Crystal & System & Theory & Remark & Result \\
\hline
clean Si(100)-p(2×2) asymmetric-dimer surface after addition of 13.5 F/nm² & one impact of a neutral 25 eV Xe atom, θ$_{i}$ = 0°, b = 0.72 Å from F at +1.0 Å and 1.81 Å from Si at −0.2 Å relative to the top, T$_{slab}$ = 0 K, at max force on the projectile & DFT (r2SCAN) & not checked against measurements; one trajectory, not a mean & potential energy U, with U = 0 for the slab at rest and the projectile infinitely far away 5.29 eV \\
a Ga dangling bond (backed by three N) with added Br near the interface of Si3N4 on the polar faces of GaN & 0.6 Å into the GaN from interface 1, the Ga face, (0001), of GaN against Si3N4 & HISS & one site in one model; the defect moves or rebonds away from this site; the site was built around H, so may be tight; a lower structure may be missing; the passivant also bonds to other atoms; not checked against measurements & E$_{b}$ vs. free Br atom (E$_{F}$ = E$_{c}$ of GaN, > 0 if bound) 0.85 eV \\
the reaction Ru(C6H6)(tmm)* → Ru(CH2C(CH)CH2)(C6H6)* + H* on Ru(0001) precovered with 10.1 H per nm² & 1.59 nm² cell, tmm: trimethylenemethane & RPBE//rev-vdW-DF2 & the search may have missed a lower arrangement of the layer; the reactant is unbound in this method, so this means little & barrier height from the adsorbed reactant to the transition state 0.34 eV \\
amorphous oxide of In and Zn in the atomic ratio 1:2 & Zn atom (neighbours O at 1.93, 1.96, 1.97 and 2.05 Å; nearest metal Zn at 3.08 Å; 2.43 Å from the defect) at interstitial H (charge +1; as a hydroxyl; nearest metals Zn at 2.4 Å, Zn at 2.5 Å, Zn at 2.6 Å, Zn at 2.7 Å and In at 2.7 Å) & r2SCAN ΔSCF & not checked against measurements; a learned potential made the glass; without the cell's charged background, about 0.2 eV higher per unit of positive charge & Zn 2p BE shift vs. mean Zn BE of the defect-free film 0.14 eV \\
the reaction SiH4* → SiH3* + H* on Si-terminated NbSi2(10-12) precovered with 16.9 Nb per nm² & 1.53 nm² cell & rev-vdW-DF2 & this method missed its lab check on clean surfaces' barriers; the surface itself rearranges; counts from the reactant's rearranged layer; the layer is metastable; the clean surface's value is doubtful & transition-state energy relative to that on the clean surface, both referenced to the gas phase -1.49 eV \\
reaction Ni(acac)2(g) + SiH3Cl(g) → NiSi(s) + 2 Hacac(g) + HCl(g) & Hacac: acetylacetone (enol), acac: acetylacetonate & r2SCAN+rVV10//rev-vdW-DF2 & this method missed its lab check, putting depositions too far uphill & reaction energy (electronic) -0.72 eV; Gibbs free energy change at 200 °C for gaseous reactants and products each at 1 bar -1.41 eV; Gibbs free energy change at 300 °C for gaseous reactants and products each at 1 bar -1.57 eV; Gibbs free energy change at 400 °C for gaseous reactants and products each at 1 bar -1.72 eV \\
InGaZnO$_{4}$ in the amorphous state & In atom (bonded to 6 O; 3.69 Å from the defect) at an O vacancy with one H 2.6 Å away (charge -1; as H on metal; the missing O was bonded to 1 In, 1 Ga and 1 Zn; the metals nearest to the vacant site are In at 1.5 Å, Ga at 1.6 Å, Ga at 2.6 Å, Ga at 3.5 Å and Ga at 3.6 Å) & HSE06 on r2SCAN geometries & such values missed their lab check, which had only other elements; a learned potential made the glass; the structure isn't a minimum in HSE06; metals trap two of the electrons, and in HSE06 such forms are almost never as stable as charge +1 & ¹¹⁵In nuclear quadrupole coupling constant (C_Q) -113 MHz \\
4H-SiC & pair made of a P dopant on a C site and a vanadium dopant on a Si site, 4H polytype, charge +1, spin 1/2, on the quasi-cubic site of C and the quasi-cubic site of Si, about Cs symmetry, nucleus: V with 4 C at 1.89 to 2.40 Å, 1 P at 2.31 Å and 1 Si at 2.63 Å, part of the defect and with the most spin & hybrid DFT (HSE06) & transition-metal guests' couplings missed their lab check; the orbital term is left out, and may be large & smallest-magnitude principal value of the ⁵¹V hyperfine tensor -3.29 MHz; principal ⁵¹V hyperfine coupling constant of intermediate magnitude -3.75 MHz; ⁵¹V HFC tensor eigenvalue with the largest absolute value -269 MHz; core part of the ⁵¹V Fermi-contact hyperfine constant A$_{FC}$ -239 MHz \\
amorphous oxide of Ga and Zn in the atomic ratio 2:1 & Zn atom (bonded to 4 O; 3.85 Å from the defect) at an O vacancy with one H 3.0 Å away (charge -1; as H on metal; the missing O was bonded to 2 Ga and 2 Zn; the metals nearest to the vacant site are Ga at 1.1 Å, Ga at 1.7 Å, Zn at 2.5 Å, Ga at 3.2 Å and Zn at 3.4 Å) & HSE06 on r2SCAN geometries & such values missed their lab check; a learned potential made the glass; metals trap two of the electrons; includes a lasting rearrangement of the glass & ⁶⁷Zn quadrupolar coupling constant C_Q 38.1 MHz \\
pseudomorphic Si0.5Ge0.5 on Si(001) & Ge atom (bonded to 3 Si at 2.41 to 2.56 Å; 2.1 Å from the defect's centre; 0.7 Å into the Si0.5Ge0.5 from the interface) at a Si vacancy (charge 0; 2.1 Å into the Si0.5Ge0.5 from the interface) in a stack & PBEsol ΔSCF on HSE06 geometries & atoms' shifts narrowly missed their lab check; one small model of the interface & Ge 2p core-level shift relative to the mean binding energy inside defect-free Si$_{0.5}$Ge$_{0.5}$ -0.26 eV; germanium 2p chemical shift excluding final-state screening, referred to the average photoemission line inside the Si$_{0.5}$Ge$_{0.5}$ without the defect 0.03 eV; Ge 2p final-state shift vs. the average peak position in the interior of the pristine Si$_{0.5}$Ge$_{0.5}$ -0.29 eV \\
(10$\bar{1}$0) α-quartz SiO$_{2}$ bearing 7.6 vicinal OH groups per nm² & etch step (*O)2SiF2 + HF(g) + NH3(g) → (*O)SiF3 + *OH + NH3(g) (HF breaking the Si-O back bond, with NH3 as the proton's relay; once the site has reacted with 1 HF), 1.31 nm² supercell & rev-vdW-DF2//r2SCAN+rVV10 & r2SCAN+rVV10 missed its lab check on barriers; a lower path may exist & saddle-point energy relative to the separated-reactant asymptote -0.62 eV; back-reaction barrier from an intermediate 0.08 eV \\
cubic GaP & pair made of a S dopant on a P site and a Ga-site vacancy (SP–VGa), charge -1, spin 1/2, about Cs symmetry, nucleus: P with 4 Ga at 2.36 to 2.41 Å, 3.98 Å from the atom with the most spin, mean of 2 alike & PBEsol on HSE06 geometries & - & spin density integrated over the atom's Voronoi cell 0.039 electrons \\